Computed values

r²SCAN + spin-orbit coupling run on YHSe in P-6m2, electrons finished: peak τ-scaled power factor σS²/τ at 300 K under the constraint abs(S) ≥ 100 μV K⁻¹ = 2.5 ×10¹⁰ W/(m K² s), peak τ-scaled power factor σS²/τ at 600 K under the constraint abs(S) ≥ 100 μV K⁻¹ = 24 ×10¹⁰ W/(m K² s)